Q: What does rev-vdW-DF2 give for RuCl₄* → RuCl₃* + Cl* on RuAl(100), Al-terminated, 6.5 CH₃ nm⁻² precoverage (in-plane cell area 1.07 nm²) (remark: this method missed its lab check on clean surfaces' barriers; the layer rearranges into a higher form than its reference, and a lower one may exist)?
A: The activation barrier from the adsorbed reactant is 0.31 eV, the energy of the transition state relative to the gas-phase reactant is -2.41 eV and the energy of the transition state less that on the clean surface, both relative to the gas is 3.90 eV.